Computed values

## orthorhombic IrRu2Re (Cmcm, No. 63)
r2SCAN meta-GGA results
ΔH_f: -0.2 eV atom⁻¹

## LiPbGaF6 (P-31c)
r2SCAN meta-GGA results
incompressibility: 64 GPa

## orthorhombic In2GaO5H (Pmn21, No. 31)
HSE06 hybrid DFT results
calculated lowest direct bandgap: 3.40 eV

## monoclinic Al2HgMg2Se6 (C2, No. 5)
r2SCAN meta-GGA results
ρ_calc: 4.45 g/cc
cohesive energy: 3.43 eV atom⁻¹

## tetragonal MgCuLiGeS4 (I-4, No. 82)
HSE06+D3 results
calculated VBM–CBM gap: 3.0 eV

## c-boron arsenide
the study of doping limits (r2SCAN, against HSE06's band edges) results
p-type doping limit above the VBM: -0.98 eV
n-type doping limit below the conduction band minimum: -0.20 eV

## orthorhombic Ni11Zr36N12I(010) slab (Pmm2, No. 25), non-spin-polarized
r2SCAN meta-GGA results
surface energy σ: 2.0 J/m^2

## orthorhombic sodium lanthanum titanate(101) slab (Cmcm, No. 63)
r2SCAN meta-GGA results
surface energy σ: 1.0 J/m^2

## hexagonal ZnLiSi (P-6m2, No. 187)
r2SCAN meta-GGA results
shear modulus: 47 GPa
Young's modulus E: 113 GPa

## tetragonal Al3Cu(103) slab (P4/mmm, No. 123)
r2SCAN meta-GGA results
surface energy σ: 1.1 J/m^2

## cubic NbTi7N8 (Fm-3m, No. 225)
r2SCAN meta-GGA results
ρ_calc: 5.81 g/cc
signed distance to the hull of all other phases (positive above): 27 meV per atom
cohesive energy: 6.69 eV atom⁻¹
DOS at the Fermi level: 0.40 per eV per atom

## Ir4Ge3B (Pm)
r2SCAN meta-GGA results
calculated VBM–CBM gap: 0.0 eV

## Th2P2Te (Pnma)
r2SCAN meta-GGA results
V/N: 27 Å³/atom

## rhombohedral Cu2Ba2Te(10-11) slab (R-3m, No. 166)
DFT (PBEsol) results
work function Φ: 1.7 eV

## monoclinic Ge4Te3S (P2/c, No. 13)
r2SCAN+rVV10 results
ΔH_f: 0.0 eV atom⁻¹

## zinc-blende CdSe (F-43m)
an optimally tuned hybrid (PBE-based) results
tuned short-range exact-exchange mixing parameter: 31.9 %
mean-square spread of the Wannier orbital chosen for optimal tuning: 2.90 Å²

## rhombohedral SF8(01-15) slab (R-3, No. 148)
r2SCAN+rVV10 results
remark: perhaps lowered by a distortion
surface energy σ: 0.1 J/m^2

## orthorhombic ZnGe2I6 (Fdd2, No. 43)
r2SCAN+rVV10 results
ρ_calc: 4.94 g/cc
signed distance to the hull of all other phases (positive above): 40 meV per atom
cohesive energy: 2.45 eV atom⁻¹

## trigonal BeSi4Te (P3m1, No. 156)
r2SCAN+rVV10 results
V/N: 21 Å³/atom

## orthorhombic dimolybdenum phosphide(011) slab (Pnma, No. 62)
RPBE results
remark: on (011), next to Mo
activation barrier E_a for N2(ads) dissociation calculated with the RPBE functional: 1.75 eV
RPBE activation energy for N2 dissociation from the gas phase: 0.99 eV
RPBE energy of N2 fragments coadsorbed on neighboring sites: -0.18 eV
N2 dissociation TS energy (RPBE): 0.99 eV

## monoclinic HfPb3O8 (P2, No. 3)
r2SCAN meta-GGA results
V/N: 13 Å³/atom

## Nb5Co (Cmmm), (110) surface, no spin
r2SCAN meta-GGA results
work function Φ: 4.2 eV

## rhombohedral GaCo3FeTi2Ge (R3m, No. 160)
r2SCAN meta-GGA results
V/N: 12 Å³/atom

## Sr2Hf3Zn7 (P-3m1)
r2SCAN+rVV10 results
surface energy weighted by Wulff facet area fractions: 0.79 J/m^2
surface area fraction of the dominant form on the equilibrium crystal shape: 63 %
equilibrium crystal shape (ECS) flatness: 3.04
elongation of the equilibrium crystal shape: 1
sphericity (Wulff construction): 0.73
E_form (5 nm NP): -0.072 eV atom⁻¹